Calculated properties

Q: What does rev-vdW-DF2 give for AbA BcB-stacked Janus bilayer MoSSe (Se-Mo-S/S-Mo-Se) (out-of-plane pressure of 2 GPa, stacking labeled bottom to top, anions in uppercase) (remark: not checked against measurements; sensitive to the choice of valence shells)?
A: The interlayer spacing d (between the facing atomic planes) is 2.784 Å.

Task: estimate the r2SCAN+rVV10 result for 2L In2S3 (α-In2Se3 type, fourfold sides outward, AbBcA BaCcB) (ε_xx = ε_yy = +4%, atomic planes listed from the bottom, A/B/C for anions and a/b/c for cations) (remark: not checked against measurements).
Answer: interlayer spacing d (between the facing atomic planes) 2.886 Å, electrostatic potential difference (vacuum above minus vacuum below) -26.9 mV, rigid-layer shear (C) mode frequency 17.5 1/cm, interlayer breathing frequency ω_LB in the rigid-layer model 26.7 1/cm, average electrostatic potential at the top-layer atoms relative to the bottom-layer atoms -25.7 mV and electron transfer from the bottom layer to the top layer -0.19 ×10¹² cm⁻²

Q: What does optB86b-vdW give for a bilayer of GaSe-type GaInS2 (S-Ga-In-S from the bottom) on ZrS2 in AbC AccA stacking (site order bottom to top, uppercase = anion, coherently strained layers) (remark: not checked against measurements)?
A: The interlayer spacing d (between the facing atomic planes) is 3.014 Å, the electrostatic potential difference (vacuum above minus vacuum below) is -367.6 mV, the rigid-layer shear (C) mode frequency is 17.3 1/cm and the interlayer breathing frequency ω_LB in the rigid-layer model is 35.1 1/cm.

Q: What does optB86b-vdW give for bilayer PbCl2 with CdI2-type layers stacked antiparallel in AbC AcB order (stacking order: bottom → top, anions: uppercase) (remark: not checked against measurements)?
A: The interlayer spacing d (between the facing atomic planes) is 2.683 Å, the electrostatic potential difference (vacuum above minus vacuum below) is -75.9 mV, the rigid-layer shear (C) mode frequency is 18.0 1/cm, the interlayer breathing frequency ω_LB in the rigid-layer model is 25.9 1/cm and the average electrostatic potential at the top-layer atoms relative to the bottom-layer atoms is -76.7 mV.

Q: What does r2SCAN+rVV10 give for parallel-stacked bilayer GaSe in the AbbA BccB configuration (ε_xx = ε_yy = +4%, atomic planes listed from the bottom, A/B/C for anions and a/b/c for cations) (remark: not checked against measurements)?
A: The interlayer spacing d (between the facing atomic planes) is 3.218 Å, the electrostatic potential difference (vacuum above minus vacuum below) is -9.2 mV, the rigid-layer shear (C) mode frequency is 14.4 1/cm, the interlayer breathing frequency ω_LB in the rigid-layer model is 25.3 1/cm, the average electrostatic potential at the top-layer atoms relative to the bottom-layer atoms is -10.9 mV and the electron transfer from the bottom layer to the top layer is 0.62 ×10¹² cm⁻².

Task: estimate the r2SCAN+rVV10 result for the AbC AbC-stacked HfSSe/HfS2 heterobilayer with HfSSe on top, ordered S-Hf-Se from the bottom (site order bottom to top, uppercase = anion, coherently strained layers) (remark: not checked against measurements).
Answer: interlayer spacing d (between the facing atomic planes) 3.027 Å, electrostatic potential difference (vacuum above minus vacuum below) -33.1 mV, rigid-layer shear (C) mode frequency 15.5 1/cm, interlayer breathing frequency ω_LB in the rigid-layer model 30.4 1/cm and electron transfer from the bottom layer to the top layer -0.18 ×10¹² cm⁻²

Q: What does LDA give for 2L MgCl2 with antiparallel AbC-AcB stacking order (stacking order: bottom → top, anions: uppercase) (remark: not checked against measurements)?
A: The interlayer spacing d (between the facing atomic planes) is 2.973 Å, the electrostatic potential difference (vacuum above minus vacuum below) is -10.4 mV, the rigid-layer shear (C) mode frequency is 20.3 1/cm, the interlayer breathing frequency ω_LB in the rigid-layer model is 43.5 1/cm and the average electrostatic potential at the top-layer atoms relative to the bottom-layer atoms is -10.3 mV.

Q: What does optB86b-vdW give for a bilayer of GaSe-type Ga2SeTe (Se-Ga-Ga-Te from the bottom) in AbbA BccB stacking (stacking order: bottom → top, anions: uppercase) (remark: not checked against measurements; sensitive to the choice of valence shells)?
A: The interlayer spacing d (between the facing atomic planes) is 3.279 Å.

Q: What does LDA give for a bilayer of PtSSe (S-Pt-Se from the bottom) on PtSSe (Se-Pt-S from the bottom) in AcB CaB stacking (stacking order: bottom → top, anions: uppercase) (remark: not checked against measurements)?
A: The interlayer spacing d (between the facing atomic planes) is 2.538 Å, the electrostatic potential difference (vacuum above minus vacuum below) is -128.3 mV, the rigid-layer shear (C) mode frequency is 21.2 1/cm, the interlayer breathing frequency ω_LB in the rigid-layer model is 34.0 1/cm and the average electrostatic potential at the top-layer atoms relative to the bottom-layer atoms is -115.1 mV.

Q: What does LDA give for a bilayer of GaSe-type GaInS2 (S-In-Ga-S from the bottom) on PtSe2 in AbC AccA stacking (sites lettered from the bottom, anions in capitals, strained to a common lattice) (remark: not checked against measurements)?
A: The interlayer spacing d (between the facing atomic planes) is 2.779 Å, the electrostatic potential difference (vacuum above minus vacuum below) is 471.9 mV, the rigid-layer shear (C) mode frequency is 18.3 1/cm and the interlayer breathing frequency ω_LB in the rigid-layer model is 27.8 1/cm.

Q: What does LDA give for a bilayer of BiTeBr (Br-Bi-Te from the bottom) on BiTeBr (Te-Bi-Br from the bottom) in AbC AbC stacking (stacking order: bottom → top, anions: uppercase) (remark: not checked against measurements)?
A: The interlayer spacing d (between the facing atomic planes) is 2.756 Å, the rigid-layer shear (C) mode frequency is 13.5 1/cm and the interlayer breathing frequency ω_LB in the rigid-layer model is 23.6 1/cm.

Task: estimate the rev-vdW-DF2 result for a bilayer of ZrSSe (S-Zr-Se from the bottom) on PtSe2 in AbC AcB stacking (sites lettered from the bottom, anions in capitals, strained to a common lattice) (remark: not checked against measurements; sensitive to the choice of valence shells).
Answer: interlayer spacing d (between the facing atomic planes) 3.024 Å

Q: What does rev-vdW-DF2 give for a bilayer of H-WSTe (Te-W-S from the bottom) on H-WSTe (S-W-Te from the bottom) in AbA BcB stacking (stacking order: bottom → top, anions: uppercase) (remark: not checked against measurements; sensitive to the choice of valence shells)?
A: The interlayer spacing d (between the facing atomic planes) is 3.607 Å.

Q: What does optB86b-vdW give for a two-layer HfSSe on SnS2 heterostructure in the AbC AcB stacking, with Se-Hf-S sequence from the bottom in the top layer (site order bottom to top, uppercase = anion, coherently strained layers) (remark: not checked against measurements; sensitive to the choice of valence shells)?
A: The interlayer spacing d (between the facing atomic planes) is 3.068 Å.

Task: estimate the r2SCAN+rVV10 result for a bilayer of WSiGeN4 (N-Si-N-W-N-Ge-N from the bottom) on WSi2N4 in AbBcBbA BaAcAaB stacking (site order bottom to top, uppercase = anion, coherently strained layers) (remark: not checked against measurements).
Answer: interlayer spacing d (between the facing atomic planes) 2.879 Å, electrostatic potential difference (vacuum above minus vacuum below) -554.1 mV, rigid-layer shear (C) mode frequency 21.4 1/cm, interlayer breathing frequency ω_LB in the rigid-layer model 29.5 1/cm and electron transfer from the bottom layer to the top layer 0.00 ×10¹² cm⁻²

Q: What does optB86b-vdW give for a two-layer PtSSe on PtS2 heterostructure in the AbC AcB stacking, with Se-Pt-S sequence from the bottom in the top layer (site order bottom to top, uppercase = anion, coherently strained layers) (remark: not checked against measurements; sensitive to the choice of valence shells)?
A: The interlayer spacing d (between the facing atomic planes) is 2.837 Å.